The (100) surface plane of TiVO4 [P-421m] (film thickness 6.8 Å) was studied in DFT (r2SCAN) (remark: doubtful: it includes the strain energy of another functional's geometry), where its surface energy σ equals 0.83 J/m².
The point defect Ga_Si (site 3 of 4) in SnSi7 [P-4m2] (1 out of 28) was studied in DFT-PBEsol (remark: doubtful: it includes the strain energy of another functional's geometry), where its ΔE_sub equals 0.50 eV.